Computed values

formula	space group	system	functional	remark	result
C₆H₆O₄	P2₁	at 2 GPa	rVV10	-	hole effective mass mh* harmonically averaged over directions 2.737 m_e
Fe₂Ba₃GeO₉	P3̄m1	lattice fixed to that of Ba₃Fe₂SnO₉	M06-SX	-	calculated band gap 0.00 eV
TaFeLaBaO₆	I4̄	uniaxial strain ε = -0.8% along [100]	PBEsol	-	lattice parameter c 8.168 angstrom; ρ_calc 7.854 g cm⁻³; avg. NN distance rNN 2.118 angstrom; minimum distance from O to its nearest neighbors 1.991 angstrom; maximum first-shell O–neighbour separation r_max 2.090 angstrom; mean lateral strain ε_lat 0.247 %
Nb4W2CoCu	R-3m	-	PBEsol	without LO-TO splitting	maximum zone-center phonon frequency (no LO-TO splitting) 216 cm^-1
AuNiCr₂	P4/mmm	uniaxial strain ε = +2.4% along [110]	PBEsol+DMFT	-	long-time d-shell moment in the paramagnet (maximum over sites) 3.577 Bohr magnetons; largest instantaneous d-shell moment m_inst 3.809 Bohr magnetons
WV₆Si	Pm3̄	-	PBEsol	-	νH 0.321; longitudinal sound speed in the polycrystalline material 6.355 km/s; transverse elastic wave velocity in the polycrystal 3.261 km/s; elastic-constant Debye temperature TD 460.0 K
Zr₄S₂Se₅Te	P3m1	(0001) biaxial strain, ε = -0.5%	HSE06+D3(BJ)	-	calculated band gap 0.00 eV
FeGa4Al	I4/mcm	-	PBEsol+DMFT	-	long-time d-shell moment in the paramagnet (maximum over sites) 0.490 Bohr magnetons; largest instantaneous d-shell moment m_inst 1.724 Bohr magnetons; quasiparticle mass enhancement 1.418
C7H7IN2O	P-1	at 2 GPa	HSE06+D3	-	calculated band gap 4.61 eV
CCl₃F	Pnma	at 6 GPa	rVV10	-	V/N 17.2 Å³ per atom
MnCu4S5	I-4	-	HSE06	-	density of states within about 0.2 eV of the Fermi energy 0.315 states/eV per atom; spin polarization near the Fermi level 84.46 %; largest atomic spin magnetic moment 4.006 Bohr magnetons
VMoB2	P-1	-	PBEsol	-	density of states within about 0.4 eV of the Fermi energy 0.453 states/eV per atom; E − E(Amm2 ordering) 15.21 meV/atom